Simulation summary

## fcc-Cu bicrystal with interstitial O at the asymmetric Σ27 (1 -4 1)/(-11 -4 5) interface, 35.4° misorientation, site ranked 3 of 91 from the most stable by a learned potential, 1.23 solute atoms per nm²
GGA-PBEsol results
remark: not checked against measurements
binding energy relative to the solute's most stable bulk Cu site, negative when bound: -1.40 eV